First-principles data

Task: estimate the PBEsol result for tetragonal TaRh2Al in #139.
Answer: C13 195.4 GPa, C33 353.2 GPa, C44 84.64 GPa, Voigt-Reuss-Hill Poisson ratio ν_VRH 0.346, speed of sound (longitudinal, polycrystalline) 5.434 km/s and transverse acoustic velocity vT in polycrystalline form 2.635 km/s

Q: What does PBEsol give for trigonal CuRhF6 in #163?
A: The C13 is 45.75 GPa, the C33 is 115.6 GPa, the C44 is 38.29 GPa, the largest on-site spin moment is 0.773 μB and the Voigt-Reuss-Hill Poisson ratio ν_VRH is 0.271.

Task: estimate the PBEsol result for tetragonal Sr3Co2O4Cl2 in #139.
Answer: C13 43.11 GPa, C33 60.73 GPa, C44 40.10 GPa, largest on-site spin moment 1.861 μB, Voigt-Reuss-Hill Poisson ratio ν_VRH 0.261 and speed of sound (longitudinal, polycrystalline) 4.901 km/s